Computed values

1. amorphous SiO2 with 4.1 OH per nm², reaction phenol → OPh* + H* (by O-H scission, opening one of the surface's Si-O bonds), 1.45 nm² cell: r2SCAN+rVV10 (remark: one patch of a glass that a learned potential made; the slab has a lower form) net Bader charge of the reacting Si atom at the TS 3.35 e, net Bader charge of the reacting H atom at the TS 0.65 e